Calculated properties

Calculations on CuZn₇Zr₈ [I4/mmm] (closely spaced dopants) with DFT (r2SCAN) yield a shortest distance between the two Cu atoms of 3.455 Å.